Calculations on the reaction Ni(PF3)4(g) + 2 SiH3Cl(g) → NiSi(s) + 4 PF3(g) + SiCl2(g) + 3 H2(g) with r2SCAN+rVV10//rev-vdW-DF2 (remark: this method missed its lab check, putting depositions too far uphill) yield a Gibbs reaction energy at 200 °C, all gases at 1 bar each of -0.62 eV.
Calculations on lone tantalum atom on a free-standing one-layer 1H-NbS2 membrane with one vacant S column (two S atoms missing) with r2SCAN+rVV10 on rev-vdW-DF2 geometries (remark: this method missed its lab check; includes a lasting relaxation of the sheet; at its deepest site the atom has taken the place of one Nb, which it pushed off; noisy, as this method makes the sheet falsely magnetic) yield an E_ads at the most favorable site, referenced to the isolated atom, positive for binding of 7.84 eV and an energy at the most stable site relative to an adatom on the pristine sheet of -0.41 eV.
Calculations on Ge diffusion via vacancies in trigonal Ni2Al3 [P-3m1, #164] (from Ge_Ni plus V_Ni, ground-state pair has Ge moved to the Al sublattice, rich-limit chemical potentials from the elements or vanishing vacancy formation energy, competing compounds neglected) with RPBE on r2SCAN geometries (remark: the same calculation in r2SCAN missed its lab check; an upper bound; diffusion in real samples may be far faster) yield a Ni-rich activation energy for diffusion via equilibrium vacancies of 4.22 eV and an Al-rich activation energy for diffusion via equilibrium vacancies of 2.73 eV.
Calculations on gaseous Se(OiPr)2 (name: diisopropoxoselenium) with binary-encounter-Bethe (BEB) theory on G0W0 levels//ωB97X-D3(BJ) (remark: not checked against measurements) yield a Maxwellian-averaged ionization rate coefficient at an electron temperature of 2 eV of 6.5e-16 m³/s, a Maxwellian-averaged ionization rate coefficient at an electron temperature of 3 eV of 5e-15 m³/s, a Maxwellian-averaged ionization rate coefficient at an electron temperature of 5 eV of 3.2e-14 m³/s and a Maxwellian-averaged ionization rate coefficient at an electron temperature of 10 eV of 1.7e-13 m³/s.
With HSE06 on r2SCAN geometries, we obtain for a Zn atom (bonded to 4 O; 3.66 Å from the defect) at an O vacancy (charge +2; the missing O was bonded to 2 Ga and 2 Zn; nearest metals Ga at 1.8 Å, Ga at 2.0 Å, Zn at 2.1 Å, Zn at 2.6 Å and Zn at 3.4 Å) in gallium zinc oxide (amorphous, 1 Ga per 1 Zn) (remark: such values missed their lab check; a learned potential made the glass) a ⁶⁷Zn quadrupole coupling constant (C_Q) of 40.6 MHz.
With harmonic transition-state theory on r2SCAN+rVV10//rev-vdW-DF2, we obtain for Al(CH3)3_ads → Al(CH3)2_ads + CH3_ads on the Al/Ir-terminated (110) face of IrAl (areal density of preadsorbed Ir = 15.6 nm⁻²) (A = 1.02 nm²) (remark: the same calculation in rev-vdW-DF2 missed its lab check on clean surfaces' barriers; an adsorbed state may be short-lived; no saddle, as the path falls straight to the products; may be too fast, as any rise to the separated fragments isn't counted; a reactant or product has no intact minimum) a log10 kb (s⁻¹ per site, unit coverages) at 300 °C of 10.2.
Calculations on thermal ALD of MoSi2 on Si-terminated hexagonal MoSi2(10-11) from Mo(N(CH3)2)4, then SiCl4, then H2 (doses: 10 Pa for 2 s then 100 Pa for 10 s then 100 Pa for 10 s, with 5 s purges) with a mean-field microkinetic model on optB88-vdW//rev-vdW-DF2 (worse than guessing on published processes) (remark: this model missed its lab check; growth from the precursor alone may be false; the model has no sink for the precursor's carbon, so any that stays limits growth; saturation is unsure, as dense layers rebuild the surface; unlimited, CVD-like growth from an endless supply of gas, off the film's composition, with solid Si3N4 favoured; the precursor alone deposits more if its residues can form a compound) yield a net growth per cycle (GPC) of Mo at 400 °C of 40 atoms/nm² and a net growth per cycle (GPC) of Si at 400 °C of 0.32 atoms/nm².
With optB88-vdW//rev-vdW-DF2, we obtain for O2 on Cl/Ru(0001) at an Cl precoverage of 5.9 atoms/nm² (A = 1.02 nm²) (remark: the same calculation in rev-vdW-DF2 missed its lab check on clean surfaces) an E_ads (negative if bound) of -1.88 eV.